Q: What does r2SCAN + SOC + Boltzmann transport with a constant mean free path give for rock-salt YP (Fm-3m) (r2SCAN structure) (remark: not checked against measurements)?
A: The Δρ<sub>⊥</sub>/ρ<sub>0</sub> (orbital, averaged over three axes, Bλ = 100 T·nm) is 2.5 %, the Δρ<sub>⊥</sub>/ρ<sub>0</sub> (orbital, averaged over three axes, Bλ = 1000 T·nm) is 130 %, the three-axis-averaged longitudinal orbital magnetoresistance at Bλ = 100 T·nm is 0.14 % and the three-axis-averaged longitudinal orbital magnetoresistance at Bλ = 1000 T·nm is 1.5 %.

Q: What does HSE06 + Boltzmann transport with a constant mean free path give for tetragonal La<sub>2</sub>Ni<sub>5</sub>C<sub>3</sub> (P4/mbm, #127) (r2SCAN-relaxed structure) (remark: not checked against measurements)?
A: The Δρ<sub>⊥</sub>/ρ<sub>0</sub> (orbital, averaged over three axes, Bλ = 100 T·nm) is 3.0 %, the Δρ<sub>⊥</sub>/ρ<sub>0</sub> (orbital, averaged over three axes, Bλ = 1000 T·nm) is 79 %, the three-axis-averaged longitudinal orbital magnetoresistance at Bλ = 100 T·nm is 0.85 % and the three-axis-averaged longitudinal orbital magnetoresistance at Bλ = 1000 T·nm is 11 %.

Q: What does HSE06 + Boltzmann transport with a constant mean free path give for orthorhombic ScAlGe (Cmcm, #63) (crystal structure from r2SCAN, cell edges a, c, b in order of increasing length) (remark: not checked against measurements)?
A: The Δρ<sub>⊥</sub>/ρ<sub>0</sub> (orbital, averaged over three axes, Bλ = 100 T·nm) is 1.2 %, the Δρ<sub>⊥</sub>/ρ<sub>0</sub> (orbital, averaged over three axes, Bλ = 1000 T·nm) is 35 %, the three-axis-averaged longitudinal orbital magnetoresistance at Bλ = 100 T·nm is 0.51 % and the three-axis-averaged longitudinal orbital magnetoresistance at Bλ = 1000 T·nm is 15 %.

Task: estimate the r2SCAN + SOC + Boltzmann transport with a constant mean free path result for orthorhombic Hf<sub>2</sub>Ga<sub>3</sub> (Fdd2, #43) (r2SCAN-relaxed structure, c < a < b) (remark: not checked against measurements).
Answer: Δρ<sub>⊥</sub>/ρ<sub>0</sub> (orbital, averaged over three axes, Bλ = 100 T·nm) 1.3 %, Δρ<sub>⊥</sub>/ρ<sub>0</sub> (orbital, averaged over three axes, Bλ = 1000 T·nm) 36 %, three-axis-averaged longitudinal orbital magnetoresistance at Bλ = 100 T·nm 0.48 % and three-axis-averaged longitudinal orbital magnetoresistance at Bλ = 1000 T·nm 14 %

Task: estimate the PBEsol + Boltzmann transport with a constant mean free path result for tetragonal SrZn<sub>11</sub> (I4<sub>1</sub>/amd, #141) (r2SCAN-relaxed structure) (remark: not checked against measurements).
Answer: Δρ<sub>⊥</sub>/ρ<sub>0</sub> (orbital, averaged over three axes, Bλ = 100 T·nm) 3.5 %, Δρ<sub>⊥</sub>/ρ<sub>0</sub> (orbital, averaged over three axes, Bλ = 1000 T·nm) 63 %, three-axis-averaged longitudinal orbital magnetoresistance at Bλ = 100 T·nm 1.7 % and three-axis-averaged longitudinal orbital magnetoresistance at Bλ = 1000 T·nm 19 %

Q: What does PBEsol + Boltzmann transport with a constant mean free path give for Cs3Cu8Se6 (C2/m) (r2SCAN structure, axes b < c < a) (remark: not checked against measurements)?
A: The Δρ<sub>⊥</sub>/ρ<sub>0</sub> (orbital, averaged over three axes, Bλ = 100 T·nm) is 2.8 %, the Δρ<sub>⊥</sub>/ρ<sub>0</sub> (orbital, averaged over three axes, Bλ = 1000 T·nm) is 66 %, the three-axis-averaged longitudinal orbital magnetoresistance at Bλ = 100 T·nm is 2.4 % and the three-axis-averaged longitudinal orbital magnetoresistance at Bλ = 1000 T·nm is 49 %.

Q: What does LAK + Boltzmann transport with a constant mean free path give for Lu6Ni2Ga (Immm) (r2SCAN structure, axes a < b < c) (remark: not checked against measurements)?
A: The Δρ<sub>⊥</sub>/ρ<sub>0</sub> (orbital, averaged over three axes, Bλ = 100 T·nm) is 4.4 %, the Δρ<sub>⊥</sub>/ρ<sub>0</sub> (orbital, averaged over three axes, Bλ = 1000 T·nm) is 110 %, the three-axis-averaged longitudinal orbital magnetoresistance at Bλ = 100 T·nm is 2.2 % and the three-axis-averaged longitudinal orbital magnetoresistance at Bλ = 1000 T·nm is 33 %.

Task: estimate the r2SCAN + SOC + Boltzmann transport with a constant mean free path result for Ni2VGa (Fm-3m) (r2SCAN structure) (remark: not checked against measurements; the lattice has imaginary phonons at 295 K in one or more functionals).
Answer: Δρ<sub>⊥</sub>/ρ<sub>0</sub> (orbital, averaged over three axes, Bλ = 100 T·nm) 0.47 %, Δρ<sub>⊥</sub>/ρ<sub>0</sub> (orbital, averaged over three axes, Bλ = 1000 T·nm) 30 %, three-axis-averaged longitudinal orbital magnetoresistance at Bλ = 100 T·nm 0.15 % and three-axis-averaged longitudinal orbital magnetoresistance at Bλ = 1000 T·nm 3.5 %

Q: What does r2SCAN + Boltzmann transport with a constant mean free path give for orthorhombic SrCd<sub>2</sub> (Imma, #74) (structure optimized with r2SCAN, axes chosen so that c > b > a) (remark: not checked against measurements)?
A: The Δρ<sub>⊥</sub>/ρ<sub>0</sub> (orbital, averaged over three axes, Bλ = 100 T·nm) is 3.3 %, the Δρ<sub>⊥</sub>/ρ<sub>0</sub> (orbital, averaged over three axes, Bλ = 1000 T·nm) is 74 %, the three-axis-averaged longitudinal orbital magnetoresistance at Bλ = 100 T·nm is 1.8 % and the three-axis-averaged longitudinal orbital magnetoresistance at Bλ = 1000 T·nm is 28 %.

Task: estimate the PBEsol + Boltzmann transport with a constant mean free path result for beta-TiCu<sub>4</sub> (r2SCAN-optimized geometry with lattice parameters b < a < c) (remark: not checked against measurements).
Answer: Δρ<sub>⊥</sub>/ρ<sub>0</sub> (orbital, averaged over three axes, Bλ = 100 T·nm) 2.0 %, Δρ<sub>⊥</sub>/ρ<sub>0</sub> (orbital, averaged over three axes, Bλ = 1000 T·nm) 47 %, three-axis-averaged longitudinal orbital magnetoresistance at Bλ = 100 T·nm 1.1 % and three-axis-averaged longitudinal orbital magnetoresistance at Bλ = 1000 T·nm 19 %

Q: What does r2SCAN + Boltzmann transport with a constant mean free path give for tetragonal YAu<sub>2</sub>Si<sub>2</sub> (I4/mmm, #139) (r2SCAN-relaxed structure) (remark: not checked against measurements)?
A: The Δρ<sub>⊥</sub>/ρ<sub>0</sub> (orbital, averaged over three axes, Bλ = 100 T·nm) is 0.73 %, the Δρ<sub>⊥</sub>/ρ<sub>0</sub> (orbital, averaged over three axes, Bλ = 1000 T·nm) is 23 %, the three-axis-averaged longitudinal orbital magnetoresistance at Bλ = 100 T·nm is 0.59 % and the three-axis-averaged longitudinal orbital magnetoresistance at Bλ = 1000 T·nm is 20 %.

Task: estimate the r2SCAN + SOC + Boltzmann transport with a constant mean free path result for orthorhombic Nb<sub>7</sub>B<sub>6</sub>C<sub>3</sub> (Cmmm, #65) (crystal structure from r2SCAN, cell edges a, c, b in order of increasing length) (remark: not checked against measurements).
Answer: Δρ<sub>⊥</sub>/ρ<sub>0</sub> (orbital, averaged over three axes, Bλ = 100 T·nm) 5.4 %, Δρ<sub>⊥</sub>/ρ<sub>0</sub> (orbital, averaged over three axes, Bλ = 1000 T·nm) 110 %, three-axis-averaged longitudinal orbital magnetoresistance at Bλ = 100 T·nm 2.5 % and three-axis-averaged longitudinal orbital magnetoresistance at Bλ = 1000 T·nm 29 %